Computed values

Nb3S5 (P1)
functional: r²SCAN
remark: metallic, and in good metals electrons carry most of the heat
K/μ: 1.43
longitudinal sound velocity vL: 5.92 km s⁻¹
transverse elastic wave velocity vt: 3.56 km s⁻¹
average sound velocity: 3.94 km s⁻¹
Debye temperature TD: 444 K
minimum lattice thermal conductivity: 1.0 W/mK